[PBEsol on rescaled r²SCAN geometries] ruthenium in P63/mmc, freestanding 1.07 nm thick membrane with (0001) surface orientation, made, 5 atomic layers thick, top surface covered by an ordered fluorine overlayer at 7.9 atoms nm⁻², T = 300 K, current ∥ [1-100] (remark: not checked against measurements): ballistic-limit G/W (chemical potential shift Δμ = -0.2 eV) = 18.0 G₀/nm, ballistic-limit G/W (chemical potential shift Δμ = -0.1 eV) = 20.3 G₀/nm, ballistic-limit G/W (chemical potential shift Δμ = +0.1 eV) = 21.4 G₀/nm, ballistic-limit G/W (chemical potential shift Δμ = +0.2 eV) = 21.4 G₀/nm
[HSE06-D3//r²SCAN+rVV10] H2S adsorbed on bare α-Al2O3(0001), coverage 0.73 per nm², intact (remark: not checked against measurements; at best metastable, as a reacted form is lower in r2SCAN+rVV10): adsorption energy, negative when adsorption is favourable = -1.08 eV
[ωB97M-V//PBE0-D3(BJ)] gaseous Ir(MeCp)(cod), cod: 1,5-cyclooctadiene: spin multiplicity of the lowest-energy spin state = 1
[rev-vdW-DF2//r²SCAN+rVV10] AlMe2(OiPr) adsorbed on fluorinated wurtzite ZnO(10-10), with 11.9 F per nm², coverage 0.75 per nm², intact (remark: not checked against measurements; counts from the monomer, though the vapour can be largely dimers; the surface is metastable, as it has a lower form; at best metastable, as a reacted form is lower in r2SCAN+rVV10; a bond of the surface opens): adsorption energy, negative when adsorption is favourable = -2.21 eV
[transition-state theory on r²SCAN+rVV10] β-Si3N4(0001) with 6.0 Cl and 6.0 NH per nm², reaction Cl* + aniline → NHPh* + HCl, 1.50 nm² cell, gas at 10 Pa (remark: not checked against measurements): Arrhenius activation energy of the gaseous product's desorption step, 250 °C = 0.23 eV, log10 of the prefactor of desorption of the gaseous product in s⁻¹ at 250 °C = 14.3, lg(k_des/s⁻¹) for gaseous product desorption, T = 250 °C = 12.1
[r²SCAN+rVV10] low-density amorphous SiO2, one He atom (remark: not checked against measurements; the glass is a bond-switching model): solution energy E_sol at the lowest-energy site (gas-phase reference, negative = bound, median over 5 simulation cells) = -0.04 eV, ZPE-corrected solution energy at the most stable site (relative to the free gas, negative if bound, median of 5 cells) = -0.03 eV
[RPBE//rev-vdW-DF2] the reaction N2H4* → 2 NH2* on Rh(111) precovered with 1.9 acac per nm², 1.57 nm² cell, acac: acetylacetonate (remark: the clean surface's cell may differ in width): change in transition-state energy from the clean surface, with both energies relative to the gas = 0.21 eV
[B3LYP-D4/C-PCM] HF2⁻ attack on an YCl2(H2O)-OY(OH)2(H2O) cluster representing Y2O3 with Y–O bond rupture in aqueous medium, 3 extra explicit H2O, [etchant] = 1 M, incoming ligand coordinates to the metal first (remark: this method missed its lab check; the metal has fewer neighbors than in many solids, so may react far more easily than its film; the metal may hold too few waters; ωB97M-V's barriers on metals are below measured ones; forms with a further bridge, which can be much lower, were left out): Gibbs energy change at 25 °C on going from the structure at the foot of the ωB97M-V barrier to the one at its top = 44.8 kJ/mol
[transition-state theory on rev-vdW-DF2//r²SCAN+rVV10] YF3(010) slab, ligand transfer F* + Hacac → acac* + HF, which hands acac to a top Y atom (originally bonded to 8 F), 1.66 nm² supercell (remark: r2SCAN+rVV10 missed its lab check on barriers; the products lie above the transition state): base-10 logarithm of the forward rate per unoccupied site in s⁻¹, from the gas at 1 Torr, 250 °C = 4.2, base-10 logarithm of the forward rate per unoccupied site in s⁻¹, from the gas at 1 Torr, 350 °C = 3.4, log10 of the rate coefficient in s⁻¹ for crossing the activation barrier from the adsorbed state, 150 °C = 6.6, log10 of the rate coefficient in s⁻¹ for crossing the activation barrier from the adsorbed state, 250 °C = 7.7, log10 of the rate coefficient in s⁻¹ for crossing the activation barrier from the adsorbed state, 350 °C = 8.4
[r²SCAN with semicore states] In-Ga-Zn oxide (amorphous, 4:1:1 metal atomic ratio), O atom (bonded to 2 In, 1 Ga and 1 Zn at 1.85 to 2.43 Å), defect-free, melt-quenched sample 3 (remark: such values missed their lab check; a learned potential made the glass): nuclear quadrupole coupling constant C_Q of ¹⁷O = 3.46 MHz
[r²SCAN with HSE06 band edges] cubic gallium phosphide, point defect Co_i, optimal growth conditions for doping, Co at -0.28 eV on a chemical-potential scale where the pure element is 0 (remark: a lower state may be missing; the defect may not keep this charge in a larger cell; not checked against measurements): defect formation energy at the valence band maximum (q = +2) = 1.61 eV
[r²SCAN-D4/SMD//B3LYP-D4 with 12 explicit outer waters] aqueous half-reaction [CeF2(H2O)6]²⁺ + e⁻ ⇌ [CeF2(H2O)6]⁺ (remark: the method's mean absolute error on like measurements is 0.30 V; Ce's f orbital was held fixed, which can move it by several kJ/mol): standard reduction potential E° versus the standard hydrogen electrode = 0.86 V